DFT results

the CH4/α-Al2O3(1-102) adsorption system, bare surface (coverage 0.82 × 10¹⁴ cm⁻², molecular state) was studied in r²SCAN+rVV10, where its shortest adsorbate-surface C(ads)···Al(surf) contact (non-bonded) equals 2.71 Å and its largest C-H bond length change upon adsorption equals 0.009 Å.